Calculated properties

formula  space group  theory  result
Ag2CuAl  P2/m  GGA-PBEsol  K$_{0}$ 127 GPa
Al$_{2}$GaLu$_{2}$N$_{5}$  I$\bar{4}$m2  GGA-PBEsol  m$_{e}$* 0.27 m₀